First-principles data

Q: What does DFT-PBEsol give for the band of the Si-O stretch of OH bonded to Si (mixed with the Si-O stretch of O bonded to Ru and Si; the higher in wavenumber of 2 such; one mode per cell) at the reacting site before the step O-H* + O-Ru(EtCp)* → (O)2Ru* + EtCpH (earlier: Ru(EtCp)(dmpd) binds at O-H and loses dmpd as Hdmpd; dmpd = 2,4-dimethylpentadienyl) on amorphous SiO2 with 4.1 OH per nm² (1.5 nm² cell) (remark: one small patch, and a learned potential made the glass)?
A: The mean bond distance of the stretching bonds is 1.590 angstrom.